DFT results

Na<sub>2</sub>SmBiS<sub>4</sub> (P2/m, #10) by HSE06 (remark: 4f levels left out) -> calculated band gap in the presence of spin-orbit coupling 2.17 eV, calculated lowest direct bandgap including spin-orbit interaction 2.36 eV